Simulation summary

r2SCAN-D4//ωB97X-D3(BJ) gives the gas-phase dissociative electron attachment e⁻ + ScF2 → ScF + F⁻ (remark: not checked against measurements) a thermochemical threshold energy at 0 K of 3.31 eV. DFT-r2SCAN gives the hexagonal stacking band of 4 layers on (111) in iridium in Fm$\bar{3}$m, no. 225 (for the pair of bounding faces) (remark: rough) an expansion normal to the fault of 0.01 Å. DFT-r2SCAN gives Ca on Al's site next to interstitial H in alpha-Al2O3 in R-3c (charge +1, C1 symmetry, local vibrational mode: the 2nd highest of 3, a bend or wag of H across its bond to O) an isotope shift of the harmonic wavenumber (D in place of the defect's H) of -385.9 cm-1 and a harmonic H/D wavenumber ratio (D in place of the defect's H) of 1.387. r2SCAN+rVV10 predicts that wurtzite AlN alloyed with Mg and Si at 8.33% and 8.33% of the cation sites, respectively ((0001) layer biaxially strained by -1%, one Al$_{40}$Mg$_4$Si$_4$N$_{48}$ quasirandom cell, no configurational averaging) has an effective coordination number of Al of 3.9, a mean bond length of Al of 1.876 Å, an effective coordination number of Mg of 4.0, a mean bond length of Mg of 2.012 Å, an effective coordination number of Si of 3.9 and a mean bond length of Si of 1.773 Å.